a-InGaZnO (In:Ga:Zn = 3:1:2), O atom (neighbours Ga at 1.84 Å (which has 4 O), Ga at 1.87 Å (4 O), Ga at 2.04 Å (5 O); H at 2.11 Å; 2.11 Å from the defect) at interstitial H (charge -1; as H on metal; nearest metals In at 1.7 Å, Ga at 1.9 Å, Zn at 2.9 Å, Ga at 3.0 Å and Ga at 3.2 Å) by LAK on r2SCAN geometries (remark: such values missed their lab check; a learned potential made the glass; usually not the lowest form at this charge) → oxygen-17 quadrupolar coupling C_Q 5.90 MHz, ηQ 0.28
amorphous oxide of In and Ga in the atomic ratio 3:1, O atom (bonded to 1 In and 2 Ga; 1.83 Å from the defect) at interstitial H (charge -1; as a hydroxyl; nearest metals In at 2.7 Å, In at 2.7 Å, In at 2.7 Å, Ga at 2.8 Å and In at 3.2 Å) by r2SCAN (remark: such values missed their lab check; a learned potential made the glass; metals trap two of the electrons, and in HSE06 such forms are almost never as stable as charge +1; includes a lasting rearrangement of the glass) → oxygen-17 quadrupolar coupling C_Q 4.16 MHz, ηQ 0.54
a-InGaZnO (In:Ga:Zn = 1:2:1), O atom (bonded to 3 In and 1 Ga at 1.88 to 2.22 Å), non-defective cell, melt-quench realization 4 by r2SCAN with semicore states (remark: such values missed their lab check; a learned potential made the glass; the sign means little, as η is near 1) → oxygen-17 quadrupolar coupling C_Q -2.15 MHz
amorphous oxide of In and Zn in the atomic ratio 1:1, O atom (bonded to 2 In and 2 Zn; 2.91 Å from the defect) at an O vacancy (charge 0; the missing O was bonded to 2 In and 3 Zn; nearest metals Zn at 1.7 Å, In at 2.0 Å, Zn at 2.2 Å, Zn at 2.6 Å and In at 2.6 Å) by LAK on r2SCAN geometries (remark: such values missed their lab check; a learned potential made the glass) → oxygen-17 quadrupolar coupling C_Q -1.92 MHz
a-InGaZnO (In:Ga:Zn = 2:1:2), O atom (bonded to 1 Ga and 3 Zn at 1.91 to 2.16 Å), non-defective cell, melt-quench realization 2 by LAK on r2SCAN geometries (remark: such values missed their lab check; a learned potential made the glass) → oxygen-17 quadrupolar coupling C_Q -1.93 MHz
low-density a-InGaZnO4 (ρ = 4.75 g/cm³), O atom (bonded to 2 In and 1 Ga; 3.90 Å from the defect) (the higher in coupling of 2 such) at interstitial H (charge -1; as H on metal; nearest metals Ga at 1.5 Å, In at 3.0 Å, Ga at 3.2 Å, Ga at 3.4 Å and Ga at 3.5 Å) by r2SCAN (remark: such values missed their lab check; a learned potential made the glass; usually not the lowest form at this charge) → oxygen-17 quadrupolar coupling C_Q 3.38 MHz, ηQ 0.50
a-InGaZnO (In:Ga:Zn = 4:1:1), O atom (bonded to 2 In, 1 Ga and 1 Zn; 2.59 Å from the defect) at interstitial H (charge +1; as a hydroxyl; nearest metals Zn at 2.2 Å, Zn at 2.3 Å, In at 2.7 Å, In at 2.7 Å and In at 2.8 Å) by r2SCAN (remark: such values missed their lab check; a learned potential made the glass; includes a lasting rearrangement of the glass) → oxygen-17 quadrupolar coupling C_Q 2.32 MHz, ηQ 0.57
amorphous In-Ga-Zn oxide (In:Ga:Zn = 3:2:1), O atom (bonded to 1 In and 2 Ga at 1.83 to 2.24 Å), defect-free, quenched sample 1 by r2SCAN (remark: such values missed their lab check; a learned potential made the glass) → oxygen-17 quadrupolar coupling C_Q 4.16 MHz, ηQ 0.16
a-InGaZnO (In:Ga:Zn = 2:1:1), O atom (bonded to 2 In and 1 Ga at 1.87 to 2.17 Å) (the higher in coupling of 2 such), non-defective cell, melt-quench realization 7 by r2SCAN (remark: such values missed their lab check; a learned potential made the glass) → oxygen-17 quadrupolar coupling C_Q 5.17 MHz, ηQ 0.45
a-InGaZnO (In:Ga:Zn = 1:1:4), O atom (bonded to 2 In and 1 Ga at 1.82 to 2.19 Å), non-defective cell, melt-quench realization 1 by r2SCAN with semicore states (remark: such values missed their lab check; a learned potential made the glass) → oxygen-17 quadrupolar coupling C_Q 4.22 MHz
amorphous In-Zn oxide (In:Zn = 1:2), O atom (bonded to 1 In and 3 Zn at 1.93 to 2.14 Å), defect-free, quenched sample 2 by HSE06 on r2SCAN geometries (remark: such values missed their lab check; a learned potential made the glass) → oxygen-17 quadrupolar coupling C_Q 3.16 MHz
amorphous oxide of Ga and Zn in the atomic ratio 5:1, O atom (bonded to 3 Ga; 1.78 Å from the defect) at interstitial H (charge +1; as a hydroxyl; nearest metals Ga at 2.4 Å, Ga at 2.6 Å, Ga at 2.6 Å, Ga at 2.8 Å and Ga at 3.4 Å) by HSE06 on r2SCAN geometries (remark: such values missed their lab check; a learned potential made the glass; includes a lasting rearrangement of the glass) → oxygen-17 quadrupolar coupling C_Q -3.92 MHz